DFT results

Crystal; Symmetry; Case; Theory; Shear sound speed (polycrystalline) [km s⁻¹]; θD from the mean sound velocity [K]
Au2In3Sn; R-3m, No. 166; ordered, space group R-3m, 50% unlike pairs; PET-OMAD-S (machine-learned potential); 1.112; 130.8